DFT (r2SCAN) run on BaMg2PtAl (P4/mmm) finished: Re(ε) at 633 nm = 7.2, dielectric loss factor ε″ at 633 nm wavelength = 18
DFT (r2SCAN) run on orthorhombic ScNi5 (#65) finished: Re(ε) at 633 nm = -4.6, dielectric loss factor ε″ at 633 nm wavelength = 25
DFT (r2SCAN) run on tetragonal VGaAl2 (#139) finished: Re(ε) at 633 nm = 22, dielectric loss factor ε″ at 633 nm wavelength = 26
DFT (r2SCAN) run on hexagonal SrPd3In2 (#194) finished: Re(ε) at 633 nm = -4.0, dielectric loss factor ε″ at 633 nm wavelength = 6.5
DFT (r2SCAN) run on rhombohedral ordered NiGa0.25Al0.75 (#146) finished: Re(ε) at 633 nm = 6.5, dielectric loss factor ε″ at 633 nm wavelength = 14
DFT (r2SCAN) run on orthorhombic Ca3Mg4Sn4 (#71) finished: Re(ε) at 633 nm = 26, dielectric loss factor ε″ at 633 nm wavelength = 27
DFT (r2SCAN) run on hexagonal V4ZnC2S (#187) finished: Re(ε) at 633 nm = 1.8, dielectric loss factor ε″ at 633 nm wavelength = 19
DFT (r2SCAN) run on TaFePt2 (P4/mmm) finished: Re(ε) at 633 nm = 1.8, dielectric loss factor ε″ at 633 nm wavelength = 28